## amorphous In-Ga-Zn-O (In:Ga:Zn = 3:1:1), In atom (with a share of the trapped electrons; neighbours O at 2.14, 2.15, 2.31 and 2.33 Å; nearest metal In at 3.04 Å; 2.55 Å from the defect) at interstitial H (charge -1; as a hydroxyl; nearest metals In at 2.5 Å, In at 2.6 Å, In at 2.7 Å, Zn at 2.8 Å and In at 2.8 Å)
HSE06 on r2SCAN geometries results
remark: such values missed their lab check, which had only other elements; a learned potential made the glass; metals trap two of the electrons, and in HSE06 such forms are almost never as stable as charge +1; includes a lasting rearrangement of the glass
quadrupole coupling constant C_Q of ¹¹⁵In: -428 MHz
quadrupole asymmetry parameter η: 0.30